First-principles data

Ge2Se3 in No. 166; r²SCAN+rVV10; calculated bandgap energy 0.0 eV; vs lab value: Ge2Se3 (amorphous): optical gap = 1.8 eV
SrMo2O5(SeO3)2 in No. 2; r²SCAN+rVV10 and r²SCAN; frequency ω of the strongest infrared-active mode 685 cm^-1; IR intensity of the most intense mode 3314 km/mol; combined IR intensity of all vibrational modes 14259 km/mol; highest infrared-active longitudinal optical mode frequency 991 cm^-1
InTeI in No. 14; r²SCAN+rVV10 and r²SCAN; peak center of the strongest Raman line 118 cm^-1; area percentage of the strongest Raman peak 63; scattering efficiency of the strongest Raman line 7000 ×10⁻⁹ per cm per sr; Raman scattering efficiency integrated over the whole spectrum 11000 ×10⁻⁹ per cm per sr; Tr(ε_∞)/3 6.27
Ca2InVO6 in No. 14, p-type conduction; r²SCAN + SOC; thermopower S with 1e+18 carriers/cm³ at 300 K 780 μV K⁻¹; thermopower S with 1e+19 carriers/cm³ at 300 K 582 μV K⁻¹; thermopower S with 1e+20 carriers/cm³ at 300 K 384 μV K⁻¹; thermopower S with 1e+21 carriers/cm³ at 300 K 189 μV K⁻¹
Hf2SnC MAX phase; r2SCAN; calculated band-gap energy (incl. SOC) 0.00 eV
SmAuSn in No. 186; r²SCAN + SOC (remark: The undoped crystal's own electrons and holes change the coefficient by 10 μV/K or more up to 10²⁰ per cm³ at 300 K, up to 10²⁰ at 600 K and up to 10²⁰ at 900 K, and the second set's often at heavier doping and lower temperature too. Those values, of which some even have their sign reversed, hang on the overlap, and on giving electrons and holes the same relaxation time. r2SCAN can close a real gap. In the DFT code and without spin-orbit coupling, HSE06 gives these bands no gap); intrinsic electrical conductivity in the a direction divided by the relaxation time at 300 K 52 ×10¹⁸ per Ω m s; intrinsic electrical conductivity in the a direction divided by the relaxation time at 600 K 56 ×10¹⁸ per Ω m s; intrinsic electrical conductivity in the a direction divided by the relaxation time at 900 K 61 ×10¹⁸ per Ω m s; σ_cc/τ at zero doping and T = 300 K 18 ×10¹⁸ per Ω m s; σ_cc/τ at zero doping and T = 600 K 21 ×10¹⁸ per Ω m s; σ_cc/τ at zero doping and T = 900 K 24 ×10¹⁸ per Ω m s
LiAlSe2 in No. 33; r2SCAN; largest squared electromechanical coupling factor for thickness-shear vibration 1.7 %; maximum e_31,f of a clamped film 0.21 C m⁻²; energy-harvesting figure of merit FOM_max 0.72 GPa
MoO(PO4) in No. 9; r²SCAN+U; phonon free energy F_ph(50 K) 91 meV atom⁻¹; phonon free energy F_ph(100 K) 90 meV atom⁻¹; phonon free energy F_ph(200 K) 83 meV atom⁻¹; phonon free energy F_ph(298 K) 70 meV atom⁻¹; phonon free energy F_ph(600 K) -3 meV atom⁻¹; phonon free energy F_ph(1000 K) -150 meV atom⁻¹